DFT results

At the transition-state theory on r²SCAN+rVV10 (no better than guessing on published processes) level, the initial uptake of tetrakis(tert-butoxo)hafnium after the inhibitor bis(dimethylamino)dimethylsilane (100 Pa; a full layer wherever it stays) on bare Ru(0001) versus amorphous HfO2 with 6.7 OH per nm² (precursor at 10 Pa) (remark: this method missed its lab check on sticking probabilities; first steps on ideal surfaces, not a film's selectivity; one patch of a glass that a learned potential made; this approach missed its lab check on selectivity; uptake on HfO2 is rough; uptake on Ru(0001) may be too high) shows a log10(R_Ru(0001)/R_HfO2) for uptake at 150 °C of -4.6, a log10(R_Ru(0001)/R_HfO2) for uptake at 250 °C of -4.0 and a log10(R_Ru(0001)/R_HfO2) for uptake at 350 °C of -3.5.